DFT results

[ωB97X-D3(BJ)] the transition state of the gas-phase protolysis Ta(N(CH3)2)5 + CH3OH → Ta(N(CH3)2)4(CH3O) + HN(CH3)2, singlet path: d(Ta–N) of the breaking bond = 2.23 angstrom, Mayer bond order (MBO) of the Ta–N bond being broken = 0.64, d(H–O) of the breaking bond = 1.11 angstrom, Mayer bond order (MBO) of the H–O bond being broken = 0.60, r_Ta–O (forming bond) = 2.29 angstrom, Mayer bond order between the bond-forming Ta and O atoms = 0.46